Calculated properties

- hexagonal C1 In1 Ti2 (P6_3/mmc), at 9 GPa: CHGNet 0.3.0 (machine-learned potential) mean atomic volume 14 Å³/atom
- rhombohedral Mo2 Ni9 Ti1 (R3m), +1% uniaxial strain along [0001]: PET-OMat-S (machine-learned potential) mean atomic volume 12 Å³/atom